Calculated properties

Crystal  Symmetry  Case  Method  Remark  Fermi contact term of the ¹¹⁹Sn hyperfine interaction [MHz]  A_dip(¹¹⁹Sn) (A∥ = A_iso + 2A_dip) [MHz]
rutile tin dioxide  P4₂/mnm  Mn_Sn defect, charge +1, spin 2, about C2v symmetry, nucleus: Sn with 6 O at 2.06 to 2.09 Å, 3.16 Å from the atom with the most spin, mean of 2 alike  DD-PBE0 on HSE06 geometries  the isotropic part lacks core polarization  -69.7  -2.51